Calculated properties

Within SevenNet-l3i5+D3(BJ) (machine-learned potential), HgZnS2 (P3m1) (at 2 GPa) is found to have a V/N of 22 Å^3/atom.
Within GFN1-xTB (tight binding), TaSi4C5 (P3m1) (biaxially strained by -1.5% in the (0001) plane) is found to have a V/N of 12 Å^3/atom.
Within DFT-PBE, MnCoPd3Ni3 (P-4m2) (biaxially strained by -1% in the (001) plane) is found to have a V/N of 13 Å^3/atom.
ZrMoSiGe (Pmmm) (at a pressure of 12 GPa) was studied in DFT-r2SCAN, where its V/N equals 15 Å^3/atom.
AgCuAl2 (R3m) was studied in DFT-PBE, where its V/N equals 16 Å^3/atom.
AuGaCl4 (C2/m) was studied in MACE-MPA-0+D3(BJ) (machine-learned potential), where its V/N equals 25 Å^3/atom.
ScInGa2O6 (R3) (biaxially strained by +1.5% in the (0001) plane) was studied in SevenNet-0+D3(BJ) (machine-learned potential), where its V/N equals 11 Å^3/atom.
Within DFT-PBEsol, In2PAs (P-4m2) is found to have a V/N of 27 Å^3/atom.
Within GFN1-xTB (tight binding), B20 cobalt monosilicide is found to have a V/N of 11 Å^3/atom.
Within DFT-PBEsol, Ga5P2As2Sb (I-4m2) is found to have a V/N of 23 Å^3/atom.
Within LAK, InAlAsSb (R3m) is found to have a V/N of 30 Å^3/atom.
Within DFT-PBEsol, LiFeO2 (lithium iron(III) oxide) (I41/amd) is found to have a V/N of 9 Å^3/atom.